DFT results

formula; symmetry; system; method; remark; result
Cu₃Ag₂Ru; #156; +1.2% biaxial strain in the (0001) plane; PBEsol; doubtful; "maximum atom-resolved spin moment 0.499 μ_B; strain-induced change in total energy 3.814 meV atom⁻¹"
Cs2LiCrBr6; P-3m1; spins up-up-down; HSE06; -; "maximum atom-resolved spin moment 3.023 μ_B; E − E(FM start) -0.294 meV per Cr atom"
CuGe₂O₅; #2; on the lattice of CdGe2O5; r2SCAN; -; maximum atom-resolved spin moment 0.689 μ_B
Ag₂NiPd₉; #123; -2% biaxial strain in the (001) plane; TM; doubtful: the k-mesh, or the interpolation on it, may be too coarse; maximum atom-resolved spin moment 0.926 μ_B
Pb₂RuCaO₆; #148; R-3 order with 57% unlike pairs; HISS; -; maximum atom-resolved spin moment 1.753 μ_B
C₆H₆Cl₆FeO₉Ru₂; #2; at 1 GPa; r2SCAN; -; maximum atom-resolved spin moment 3.494 μ_B
MnTiO₄; #14; -; BEEF-vdW; -; maximum atom-resolved spin moment 2.612 μ_B
CrSeBr; C2/m; spins up-up-down; HSE12; -; "maximum atom-resolved spin moment 3.068 μ_B; E − E(FM start) 72.96 meV per Cr atom"